When a regular Si-Si bond with added O near the interface of SiO2 on Si0.5Ge0.5(001) strained to Si (1.6 Å into the Si0.5Ge0.5 from interface 1) is calculated with HISS (remark: one site in one model; shallow levels aren't counted), the q (E_VBM ≤ EF ≤ E_CBM, Si₀.₅Ge₀.₅) is 0.00 e.